Simulation summary

At the r2SCAN+rVV10 level, a single Al adatom at a B step (with a triangular microfacet), with Zn in every second site of its edge, of Al(111) (remark: this method missed its lab check on metal adatoms; the added element's arrangement is assumed; one such structure, met by chance) shows an adsorption energy from the free atom, once it has entered or rearranged the surface of -3.536 eV.
At the r2SCAN+rVV10 level, one chromium atom adsorbed on the bare (0001) face of β-phase Si3N4 (remark: this method missed its lab check on metal adatoms; functionals disagree on its spin; the surface is metastable, as it has a lower form; one such structure, met by chance) shows an adsorption energy from the free atom, once it has entered or rearranged the surface of -4.249 eV.
At the r2SCAN+rVV10 level, a single adatom of Mo at a step of type A (square microfacet) on Ag(111) (remark: this method missed its lab check on metal adatoms; one such structure, met by chance) shows an adsorption energy from the free atom, once it has entered or rearranged the surface of -2.876 eV.
At the r2SCAN+rVV10 level, an adsorbed Pt monomer at a type-B step (triangular microfacet) on Mg(0001) (remark: this method missed its lab check on metal adatoms; one such structure, met by chance) shows an adsorption energy from the free atom, once it has entered or rearranged the surface of -7.661 eV.
According to r2SCAN+rVV10, a single Cu adatom on 2 ML pseudomorphic Zn/Cu(100) (remark: this method missed its lab check on metal adatoms; a lower site may have been missed; probably depends on the cell's size; the added element's arrangement is assumed; one such structure, met by chance) has an adsorption energy from the free atom, once it has entered or rearranged the surface of -4.293 eV.
At the r2SCAN+rVV10 level, a lone Cr adatom on pristine Si(100) (asymmetric dimers, p(2×2) periodicity) (remark: this method missed its lab check on metal adatoms; probably depends on the cell's size; one such structure, met by chance) shows an adsorption energy from the free atom, once it has entered or rearranged the surface of -3.560 eV.
At the r2SCAN+rVV10 level, an adsorbed Nb monomer at a type-B step (triangular microfacet) on Au(111) (remark: this method missed its lab check on metal adatoms; probably depends on the cell's size; one such structure, met by chance) shows an adsorption energy from the free atom, once it has entered or rearranged the surface of -5.821 eV.
At the DFT (PBEsol) level, a single Ir adatom at an A step (with a square microfacet) of Ti(0001) (remark: the same calculation in r2SCAN+rVV10 missed its lab check on metal adatoms; one such structure, met by chance) shows an adsorption energy from the free atom, once it has entered or rearranged the surface of -9.930 eV.